| compound | system | method | remark | result |
|---|---|---|---|---|
| W/o-Hf0.5Zr0.5O2/W stack in short circuit ((001)-oriented Pca2_1 film, (110)-oriented metal) | 8 cation planes thick, ordered alloy, bcc W strained to fit the film, abrupt single-domain model, polarization counted from cubic fluorite, with 1 O added for each outermost cation at its top interface, polarized away from the top interface, at the interface that the polarization points away from | r2SCAN+rVV10 | not checked against measurements | interfacial O–W contact density (O in the film, W in the electrode) 34.1 per nm²; minimum distance between O in the film and W in the electrode 1.94 Å; ⟨d⟩ of O(film)–W(electrode) contacts 2.11 Å; interfacial Hf–W contact density (Hf in the film, W in the electrode) 12.6 per nm²; minimum distance between Hf in the film and W in the electrode 3.13 Å; ⟨d⟩ of Hf(film)–W(electrode) contacts 3.62 Å |
| W/o-ZrO2/W stack in short circuit ((001)-oriented Pca2_1 film, (110)-oriented metal) | 4 cation planes thick, bcc W strained to fit the film, abrupt single-domain model, polarization counted from cubic fluorite, at the interface that the polarization points toward | r2SCAN+rVV10 | not checked against measurements | interfacial O–W contact density (O in the film, W in the electrode) 8.8 per nm²; minimum distance between O in the film and W in the electrode 2.01 Å; ⟨d⟩ of O(film)–W(electrode) contacts 2.08 Å; interfacial Zr–W contact density (Zr in the film, W in the electrode) 28.8 per nm²; minimum distance between Zr in the film and W in the electrode 2.83 Å; ⟨d⟩ of Zr(film)–W(electrode) contacts 3.25 Å |